Computed values

[optB88-vdW//rev-vdW-DF2] splitting of surface-bound SiH2Cl2 into adsorbed SiHCl2 and one hydrogen adatom on the silicon-terminated (111) face of C54-structure TiSi2 precovered with 8.8 extra silicon atoms per square nanometer, simulation cell of 1.36 nm² in the surface plane (remark: not checked against measurements): reaction energy at infinite separation of the adsorbed species = -0.48 eV
[a collision-limit estimate on PBE0-D3(BJ)] gas-phase reaction SbMeCl2 → SbCl2 + Me (remark: not checked against measurements): log10 of the upper-bound first-order rate constant (s⁻¹) in the high-pressure limit at 200 °C = -8.9, log10 of the upper-bound first-order rate constant (s⁻¹) in the high-pressure limit at 300 °C = -4.2, log10 of the upper-bound first-order rate constant (s⁻¹) in the high-pressure limit at 400 °C = -0.9
[HSE06-D3(BJ)//r2SCAN+rVV10] bare bixbyite-type In2O3(111), reaction In(dmae)2* + Hdmae(g) → In(dmae)3* + H* (on O) (dmae = 2-dimethylaminoethoxide) at a top In atom (originally bonded to 5 O), lateral cell area of 1.78 nm² (remark: not checked against measurements; a state may be metastable; crowded by its periodic images; the last uptake includes an O atom's return to its site): ligand-uptake reaction energy = -0.96 eV
[ωB97M-V//ωB97X-D3(BJ)] gas-phase dissociative electron attachment e⁻ + EtCOOH → CH3CH2CO2 + H⁻, parent molecule: propionic acid (remark: not checked against measurements): reaction threshold energy from thermochemistry at 0 K = 3.93 eV
[r2SCAN+rVV10] bare Ir(111) surface, surface Ir atom (bonded to 9 Ir, and to Cl of the adsorbate; level with the adsorbate-free surface's top heavy atom; one of 6 alike) beside the adsorbed product of the step TiCl3* → TiCl2* + Cl* (earlier: TiCl4 dissociates at its bond to Cl), at a coverage of 0.98/nm² (remark: the product may have lower forms): minimum bond distance r_min(Ir–Ir) = 2.63 Å, longest Ir–Ir bond length = 2.79 Å, Ir–Cl bond length to the adsorbate = 2.49 Å
[LAK on r2SCAN geometries] amorphous In-Ga-Zn oxide (In:Ga:Zn = 1:2:1), O atom (neighbours Zn at 2.06 Å (which has 4 O), Zn at 2.06 Å (4 O), In at 2.17 Å (5 O), In at 2.19 Å (5 O); 2.94 Å from the defect) at an O vacancy holding one H (charge 0; as H on metal; the missing O was bonded to 3 In and 1 Ga; nearest metals Ga at 2.2 Å, In at 2.4 Å, In at 2.5 Å, In at 2.6 Å and Zn at 3.1 Å) (remark: not checked against measurements; a learned potential made the glass; it may ionize in a larger cell; this form is never the stable one in HSE06): isotropic component of the ¹⁷O hyperfine tensor = -106 MHz, ¹⁷O hyperfine tensor eigenvalue closest to zero = -91.0 MHz, intermediate-magnitude principal component of the oxygen-17 hyperfine interaction = -92.0 MHz, principal ¹⁷O hyperfine coupling constant of largest magnitude = -135 MHz
[r2SCAN + harmonic transition-state theory] an O vacancy near the interface of amorphous Al2O3 on amorphous InGa3Zn2O8, 6.7 Å into the amorphous InGa3Zn2O8 from interface 2, total charge 0, reaction: the O vacancy + H2 → 2 H on its cations (remark: one path at one site in one model; only H's modes are counted; no tunnelling; not checked against measurements): hydrogen-to-deuterium isotope effect on the forward reaction rate at 125 °C = 4.0, hydrogen-to-deuterium isotope effect on the forward reaction rate at 400 °C = 2.6, KIE (kH/kD) of the reverse reaction at 125 °C = 2.2, KIE (kH/kD) of the reverse reaction at 400 °C = 1.7
[rev-vdW-DF2] Ti(N(CH3)2)2(C2H4)Cl adsorbed on Al-terminated γ-TiAl(110): net Bader charge of the adsorbate = -1.70 e, Δφ on adsorption at 1.83 nm² per adsorbate = -0.15 eV, highest harmonic vibrational frequency of the adsorbate = 3088 1/cm